Computed values

rev-vdW-DF2 predicts that Al(CH3)Cl/W(110) (remark: a bond is so stretched that an adsorbate may be little more than its pieces; some starts fell apart, so it may be short-lived) has a shortest adsorbate-to-substrate Al–W bond distance of 2.61 Å, a shortest adsorbate-to-substrate Cl–W bond distance of 2.55 Å, a d(Al–C) in the adsorbate of 1.96 Å and a d(C–H) in the adsorbate of 1.10 Å.